Computed values

When the (114) face of BeHgTe2 [I-42d] is calculated with DFT (r2SCAN), the E_surf is 0.36 J m-2.